Simulation summary

Crystal; Space group; System; Method; Remark; Result
WAlBi; I4mm; (100)-oriented surface, 5.3 Å slab; DFT (PBE); -; DOS near EF (about ±0.2 eV) 0.700 states/eV per atom
MgZnCl4; P-4m2; Se substituting for Cl (next to 2 Zn), 3.12% Se; PBE0@PBE; doubtful; calculated widest DOS gap near the Fermi level EF 3.016 eV
NiPO3; C2/m; neutral oxygen vacancy (site 2 of 2), supercell size: 30 atoms, reference: pure elements; rev-vdW-DF2; not the ground state; defect formation enthalpy ΔHf 2.1 eV
WMo2S3Se3; Cm; 2D sheet, 2 monolayers; rev-vdW-DF2; -; calculated minimum direct band gap 1.005 eV
auricupride (Cu3Au); -; neutral gold on the copper site, 32-atom simulation cell, Cu-rich chemical potentials; vdW-DF-cx; doubtful: it includes the strain energy of another functional's geometry; defect formation enthalpy ΔHf 0.3 eV
RuRhAgAl; F-43m; -; DFT (PBE); -; lowest Γ-point phonon frequency excluding acoustic modes (imaginary reported as negative) 144.3 cm^-1
Mg3Cd; Pm-3m; (111) surface, 12.7 Å film; PBE+D3(BJ); -; work function 3.9 eV
MgNiO2; R-3m; -; DFT (PBEsol); -; maximum local spin moment 1.541 Bohr magnetons